First-principles data

| crystal | symmetry | theory | result |
|---|---|---|---|
| tetragonal Sr<sub>3</sub>SnSe<sub>4</sub> (strontium tin selenide) | No. 123 | r2SCAN+rVV10 | single-crystal elastic constant C11 88.3 GPa; single-crystal elastic constant C12 43.4 GPa; single-crystal elastic constant C13 14.7 GPa; single-crystal elastic constant C33 115 GPa; single-crystal elastic constant C44 18.4 GPa; single-crystal elastic constant C66 51.9 GPa |
| tetragonal YPd<sub>2</sub>GaSi (yttrium palladium gallium silicide) | No. 129 | r2SCAN meta-GGA | ρλ along the worst axis 21.0 ×10⁻¹⁶ Ω m² |
| cubic Mg<sub>4</sub>Ir<sub>7</sub>As<sub>6</sub> (magnesium iridium arsenide) | No. 229 | r2SCAN meta-GGA | average Bader volume per Mg atom 5.5 Å³; average Bader volume per Ir atom 19.9 Å³; average Bader volume per As atom 17.6 Å³ |
| triclinic C<sub>7</sub>H<sub>6</sub>CuMo<sub>2</sub>N<sub>4</sub>O<sub>7</sub> | No. 2 | r2SCAN+rVV10 | effective mass of electrons 27.00 mₑ |
| orthorhombic ordered Mg<sub>2</sub>Ga<sub>0.5</sub>Al<sub>0.5</sub> | No. 38 | r2SCAN meta-GGA | optical reflectivity R at 450 nm 86 %; optical reflectivity R at 550 nm 85 %; optical reflectivity R at 633 nm 85 %; optical reflectivity R at 650 nm 85 % |
| tetragonal LaSbO | No. 139 | r2SCAN meta-GGA | average volume per atom 24.2 A^3/atom |
| monoclinic Ca<sub>3</sub>Hf<sub>2</sub>ZrN<sub>6</sub> (calcium hafnium zirconium nitride) | No. 12 | r2SCAN meta-GGA | hafnium electric field gradient (V<sub>zz</sub>) 6.77 ×10²¹ V/m²; quadrupole asymmetry parameter for hafnium 0.00; Hf quadrupolar coupling magnitude 552 MHz; highest ν<sub>NQR</sub>(Hf) 118 MHz; zirconium electric field gradient (V<sub>zz</sub>) 3.36 ×10²¹ V/m²; quadrupole asymmetry parameter for zirconium 0.01 |
| trigonal ordered Ba<sub>0.25</sub>Ca<sub>0.75</sub>Al<sub>2</sub> | No. 156 | r2SCAN meta-GGA | DOS at E<sub>F</sub> 0.46 per eV per atom |
| Rb3BrCl6 | Pbam | r2SCAN+rVV10 | minimum Br–Cl interatomic distance 2.41 Å; smallest chlorine–chlorine separation d<sub>min</sub> 3.10 Å; minimum Rb–Cl interatomic distance 3.30 Å |
| trigonal NaCaVCl<sub>6</sub> (sodium calcium vanadium chloride) | No. 163 | r2SCAN+U+rVV10 | minimum V–Cl interatomic distance 2.40 Å; minimum Ca–Cl interatomic distance 2.71 Å; minimum Na–Cl interatomic distance 2.80 Å |
| ZrCu6In6 | Immm | r2SCAN meta-GGA | ρλ along the worst axis 20.1 ×10⁻¹⁶ Ω m² |
| monoclinic Ca<sub>2</sub>TiSn<sub>2</sub>O<sub>8</sub> (calcium titanium tin oxide) | No. 12 | r2SCAN meta-GGA | single-crystal elastic constant C11 194 GPa; single-crystal elastic constant C12 66.3 GPa; single-crystal elastic constant C13 82.0 GPa; single-crystal elastic constant C22 249 GPa; single-crystal elastic constant C23 110 GPa; single-crystal elastic constant C33 189 GPa |
| orthorhombic Pd-Cu compound Pd<sub>4</sub>Cu<sub>5</sub> | No. 71 | r2SCAN meta-GGA | ε″ (interband, 0.5 eV) 49; ε″ (interband, 0.75 eV) 36; ε″ (interband, 1 eV) 31; ε″ (interband, 1.25 eV) 26; ε″ (interband, 1.5 eV) 22; ε″ (interband, 2 eV) 15 |
| CrO(PO4) | Pnma | HSE06 hybrid DFT | maximum absolute local magnetic moment on Cr (atomic-sphere integration) 0.85 μB; maximum absolute local magnetic moment on O (atomic-sphere integration) 0.21 μB |
| orthorhombic Ta-V-Co compound TaVCo | No. 38 | r2SCAN meta-GGA | total DOS at the Fermi energy calculated with SOC 0.88 per eV per atom; atomization energy per atom with SOC 5.77 eV/atom |
| monoclinic Ca-Ir-Ga compound Ca<sub>3</sub>Ir<sub>4</sub>Ga<sub>7</sub> | No. 12 | r2SCAN meta-GGA | ε″ (interband, 0.5 eV) 68; ε″ (interband, 0.75 eV) 58; ε″ (interband, 1 eV) 40; ε″ (interband, 1.25 eV) 30; ε″ (interband, 1.5 eV) 27; ε″ (interband, 2 eV) 17 |